Calculated properties

crystal & system & method & remark & result \\
\hline
Al–As bond cleavage in Al(OH)$_{2}$(H$_{2}$O)-AsH$_{2}$ (a cluster model of AlAs) by HF in aqueous solution & 3 additional explicit water molecules, 1 M etchant, pathway in which the metal first binds the incoming group & PBE0-D3(BJ)/SMD//B3LYP-D4 & this method missed its lab check; the change with temperature is unreliable; the metal has fewer neighbors than in many solids, so may react far more easily than its film; the metal may hold too few waters; ωB97M-V's barriers on metals are below measured ones & base-10 logarithm of the per-bond Eyring rate in s⁻¹ at 80 °C and an etchant concentration of 1 mol L⁻¹ 6.2 \\
gas-phase ion-pair formation e⁻ + Hf(NH2)3(NMe2) → Hf(NH2)2(NMe2)⁺ + NH2⁻ + e⁻ & - & CCSD(T)//ωB97X-D3(BJ) & not checked against measurements & thermodynamic energy threshold E$_{thr}$ at 0 K 9.45 eV \\